DFT results

CoMn(PO4)2 in P21/m, monoclinic by r2SCAN+U → bulk modulus 67 GPa
Zr5MoN6 in C2/m, monoclinic by r²SCAN → bulk modulus 270 GPa
D022 TaPd3 in I4/mmm, (111) surface by r²SCAN → work function 4.53 eV
La24GaTi7O48 in Cm, monoclinic by HSE → calculated band gap 1.22 eV